Simulation summary

compound	symmetry	theory	N(E_F) [per eV per atom]
CaRhIrP2	C2/m	DFT-r2SCAN	0.39
Sr2TiIrO6	Fm-3m	DFT-r2SCAN	0.27
ScMnP	Pnma	DFT-r2SCAN	0.26
Y2Rh2In	C2/c	DFT-r2SCAN	0.60
NiFeTe3	P-6c2	DFT-r2SCAN	0.64
CoNiPt	Imm2	DFT-r2SCAN	0.69
Hf6CoAl2	P-62m	DFT-r2SCAN	1.02
Sc3Cu4Sn2Si2	Immm	DFT-r2SCAN	0.19
Mn5GaS8	F-43m	DFT-r2SCAN	0.41
Ni7B3	P63mc	DFT-r2SCAN	0.48
SrMg2In	P4/nmm	DFT-r2SCAN	0.48
Y3As2	P-3m1	r2SCAN+rVV10	0.44
SrCuAgSn2	I-4m2	DFT-r2SCAN	0.32
LaYAg2Sn2	P3m1	DFT-r2SCAN	0.12
CaSc2Ru	P4/mmm	DFT-r2SCAN	0.54
La3AlSn2	Pnma	DFT-r2SCAN	0.53
BaAg2P4	Fddd	DFT-r2SCAN	0.080
LaPdSi3	P2/m	DFT-r2SCAN	0.26
MoPd3Cu2	P4/mmm	DFT-r2SCAN	0.62
YPdGe	Imm2	DFT-r2SCAN	0.36
NiRuRh2	Pmmm	DFT-r2SCAN	1.05
Ca2AgSb	P4/mmm	r2SCAN+rVV10	0.26
Sc2Pd5Au5	C2/m	DFT-r2SCAN	0.30
Y2C2F	C2/c	DFT-r2SCAN	0.24